Q: What does r2SCAN meta-GGA give for BaIrSiO6 in P312 (+2% [11-20] uniaxial strain, lateral dimensions fixed)?
A: The electronic density of states near the Fermi level (within about 0.2 eV) is 0.201 states/eV per atom, the spin polarization near EF is 62.16 %, the maximum local spin moment is 1.260 μB, the energy difference ΔE with respect to the unstrained lattice is 4.058 meV atom⁻¹ and the uniaxial tensile stress (negative in compression) is 4.630 GPa.

Task: estimate the DD-PBE0 result for LiN3 in C2/m.
Answer: calculated lowest direct band-gap energy E_dir 6.965 eV